Computed values

## InTiZn (P6<sub>3</sub>/mmc)
DFT (r2SCAN) results
bulk modulus: 96 GPa

## Mg4NbPt5 (P4/mmm)
DFT (r2SCAN) results
bulk modulus: 152 GPa

## Co<sub>3</sub>Ir (Cmmm)
DFT (r2SCAN) results
bulk modulus: 214 GPa

## MgMnO<sub>7</sub>P<sub>2</sub> (P-1)
r2SCAN+U results
bulk modulus: 48 GPa